DFT results

Task: estimate the harmonic transition-state theory on rev-vdW-DF2 result for SiF₂CH₃(a) → CH₃(a) + SiF₂(a) at the Si-terminated WSi₂(112) surface, tetragonal polymorph (remark: this method missed its lab check on barriers; only an estimate, as no saddle converged).
Answer: log10 of the forward rate constant in s⁻¹ (200 °C) 2.4, log10 of the forward rate constant in s⁻¹ (300 °C) 4.1, log10 of the forward rate constant in s⁻¹ (400 °C) 5.2 and log10 of the backward rate constant in s⁻¹ (300 °C, per site at unit coverages) 3.0

Q: What does harmonic transition-state theory on optB88-vdW//rev-vdW-DF2 give for the transfer of one hydrogen atom from adsorbed MoO(NH₂)Cl₃ to the Mo/N-terminated β-Mo₂N(001) surface to leave adsorbed MoO(NH)Cl₃ (remark: the same calculation in rev-vdW-DF2 missed its lab check on barriers)?
A: The log10 of the forward rate constant in s⁻¹ (200 °C) is -1.8, the log10 of the forward rate constant in s⁻¹ (300 °C) is 0.9, the log10 of the forward rate constant in s⁻¹ (400 °C) is 2.8 and the log10 of the backward rate constant in s⁻¹ (300 °C, per site at unit coverages) is 1.4.

Q: What does harmonic transition-state theory on RPBE//rev-vdW-DF2 give for the reaction CCCHCHCCC* → CCHCHCC* + C2* on Mo(110) (remark: the saddle has no imaginary mode on a rigid slab)?
A: The log10 of the forward rate constant in s⁻¹ (200 °C) is 1.8, the log10 of the forward rate constant in s⁻¹ (300 °C) is 3.8, the log10 of the forward rate constant in s⁻¹ (400 °C) is 5.2 and the log10 of the backward rate constant in s⁻¹ (300 °C, per site at unit coverages) is -1.4.

Task: estimate the harmonic transition-state theory on RPBE//rev-vdW-DF2 result for the reaction MoO2Br* → MoO2* + Br* on Si-terminated hexagonal MoSi2(10-11).
Answer: log10 of the forward rate constant in s⁻¹ (200 °C) 4.9, log10 of the forward rate constant in s⁻¹ (300 °C) 6.2 and log10 of the forward rate constant in s⁻¹ (400 °C) 7.1

Task: estimate the harmonic transition-state theory on rev-vdW-DF2 result for the dissociation of adsorbed N₂H₄ into 2 adsorbed NH₂ on Rh(111) at an acac precoverage of 1.3 nm⁻² (1.57 nm² cell, acac: acetylacetonate) (remark: this method missed its lab check on clean surfaces' barriers).
Answer: log10 of the forward rate constant in s⁻¹ (200 °C) 9.1, log10 of the forward rate constant in s⁻¹ (300 °C) 9.9, log10 of the forward rate constant in s⁻¹ (400 °C) 10.4 and log10 of the backward rate constant in s⁻¹ (300 °C, per site at unit coverages) -0.7

Q: What does harmonic transition-state theory on rev-vdW-DF2 give for the reaction SiH4* + Cl* → SiH3* + HCl* on Sc/Si-terminated ScSi(010) (axes c < a < b) (remark: this method missed its lab check on barriers; the program warned about an electronic state; freeing the products takes more than this barrier; probably too high; no saddle, and the path may rise further; a reactant or product has no intact minimum)?
A: The log10 of the forward rate constant in s⁻¹ (200 °C, per site at unit coverages) is -11.4, the log10 of the forward rate constant in s⁻¹ (300 °C, per site at unit coverages) is -6.9 and the log10 of the forward rate constant in s⁻¹ (400 °C, per site at unit coverages) is -3.7.

Q: What does harmonic transition-state theory on RPBE//rev-vdW-DF2 give for the reaction cyclo[C(CHCH2)CHCHCHCH]* + O* → cyclo[C(CHCH)CHCHCHCH]* + OH* on Ni(111)?
A: The log10 of the forward rate constant in s⁻¹ (200 °C, per site at unit coverages) is 0.8, the log10 of the forward rate constant in s⁻¹ (300 °C, per site at unit coverages) is 3.0, the log10 of the forward rate constant in s⁻¹ (400 °C, per site at unit coverages) is 4.5 and the log10 of the backward rate constant in s⁻¹ (300 °C, per site at unit coverages) is 5.1.

Task: estimate the harmonic transition-state theory on r2SCAN+rVV10//rev-vdW-DF2 result for the reaction Si2Cl6* → 2 SiCl3* on Si-terminated Mo3Si(110) (remark: the same calculation in rev-vdW-DF2 missed its lab check on barriers; only an estimate, as no saddle converged).
Answer: log10 of the forward rate constant in s⁻¹ (200 °C) 7.5, log10 of the forward rate constant in s⁻¹ (300 °C) 8.5, log10 of the forward rate constant in s⁻¹ (400 °C) 9.2, log10 of the backward rate constant in s⁻¹ (300 °C, per site at unit coverages) -8.0 and log10 of the reaction probability per collision from the gas (300 °C) -3.0

Q: What does harmonic transition-state theory on RPBE//rev-vdW-DF2 give for Al(acac)Cl₂* → Al(acac)Cl* + Cl* on the Al/Rh-terminated RhAl(110) surface (acac: acetylacetonate) (remark: the reactant is unbound in this method, so this means little)?
A: The log10 of the forward rate constant in s⁻¹ (200 °C) is 8.3, the log10 of the forward rate constant in s⁻¹ (300 °C) is 9.1 and the log10 of the forward rate constant in s⁻¹ (400 °C) is 9.6.

Q: What does harmonic transition-state theory on rev-vdW-DF2 give for F transfer from adsorbed SiHF to the Si/Ti-terminated C54-TiSi₂(131) surface (unit cell with a < b < c) to give SiH* and F* (remark: this method missed its lab check on barriers; the saddle is mainly another motion than the bond's breaking)?
A: The log10 of the forward rate constant in s⁻¹ (200 °C) is 10.7, the log10 of the forward rate constant in s⁻¹ (300 °C) is 11.1, the log10 of the forward rate constant in s⁻¹ (400 °C) is 11.3 and the log10 of the backward rate constant in s⁻¹ (300 °C, per site at unit coverages) is 4.7.

Task: estimate the harmonic transition-state theory on r2SCAN+rVV10//rev-vdW-DF2 result for the reaction Nb(cyclo[CCHCHCHCH])* → Nb* + cyclo[CCHCHCHCH]* on Si-terminated NbSi2(10-12) (remark: the same calculation in rev-vdW-DF2 missed its lab check on barriers; the surface itself rearranges; a much lower path may exist; DFT didn't follow the whole path; the saddle is mainly another motion than the bond's breaking).
Answer: log10 of the forward rate constant in s⁻¹ (200 °C) -17.2, log10 of the forward rate constant in s⁻¹ (300 °C) -11.9, log10 of the forward rate constant in s⁻¹ (400 °C) -8.2 and log10 of the backward rate constant in s⁻¹ (300 °C, per site at unit coverages) -1.1

Q: What does harmonic transition-state theory on RPBE//rev-vdW-DF2 give for the reaction Ru(dmpd)* + O* → Ru(CH3C(CH)CHC(CH2)CH3)* + OH* on Ru(0001) (dmpd: 2,4-dimethylpentadienyl)?
A: The log10 of the forward rate constant in s⁻¹ (200 °C, per site at unit coverages) is -2.8, the log10 of the forward rate constant in s⁻¹ (300 °C, per site at unit coverages) is 0.1, the log10 of the forward rate constant in s⁻¹ (400 °C, per site at unit coverages) is 2.2 and the log10 of the backward rate constant in s⁻¹ (300 °C, per site at unit coverages) is 3.6.

Task: estimate the harmonic transition-state theory on rev-vdW-DF2 result for the reaction Ti(Cp)* → Ti* + (Cp)* on Si-terminated TiSi(210) (axes b < c < a) (remark: this method missed its lab check on barriers; DFT didn't follow the whole path).
Answer: log10 of the forward rate constant in s⁻¹ (200 °C) -7.0, log10 of the forward rate constant in s⁻¹ (300 °C) -3.5, log10 of the forward rate constant in s⁻¹ (400 °C) -1.0 and log10 of the backward rate constant in s⁻¹ (300 °C, per site at unit coverages) 9.9

Task: estimate the harmonic transition-state theory on RPBE//rev-vdW-DF2 result for the step MoO(OH)* + H* → MoO* + H₂O* on Mo₅Si₃(110) with Si termination (remark: the saddle is only one stage's, and another may be higher; a lower path, on which other bonds change too, may exist; DFT didn't follow the whole path).
Answer: log10 of the forward rate constant in s⁻¹ (200 °C, per site at unit coverages) -8.3, log10 of the forward rate constant in s⁻¹ (300 °C, per site at unit coverages) -4.7, log10 of the forward rate constant in s⁻¹ (400 °C, per site at unit coverages) -2.2 and log10 of the backward rate constant in s⁻¹ (300 °C, per site at unit coverages) 4.3

Q: What does harmonic transition-state theory on RPBE//rev-vdW-DF2 give for the reaction C2H5* → C2H4* + H* on W(110)?
A: The log10 of the forward rate constant in s⁻¹ (200 °C) is 10.7, the log10 of the forward rate constant in s⁻¹ (300 °C) is 11.1, the log10 of the forward rate constant in s⁻¹ (400 °C) is 11.4 and the log10 of the backward rate constant in s⁻¹ (300 °C, per site at unit coverages) is 5.3.

Q: What does harmonic transition-state theory on r2SCAN+rVV10//rev-vdW-DF2 give for the reaction Al(C2H5)3* → Al(C2H5)2* + C2H5* on Al-terminated θ-CuAl2(001) precovered with 2.2 dmap per nm² (1.83 nm² cell, dmap: 1-dimethylamino-2-propoxide) (remark: the same calculation in rev-vdW-DF2 missed its lab check on clean surfaces' barriers; the surface itself rearranges; it may split as it lands; the layer rearranges into a higher form than its reference, and a lower one may exist; may be too fast, as any rise to the separated fragments isn't counted)?
A: The log10 of the forward rate constant in s⁻¹ (200 °C) is -2.9, the log10 of the forward rate constant in s⁻¹ (300 °C) is -0.3 and the log10 of the forward rate constant in s⁻¹ (400 °C) is 1.4.